Computed values

Calculations on orthorhombic CBrN [Pmmn] with DD-RSH-CAM yield a theoretical Eg of 8.86 eV.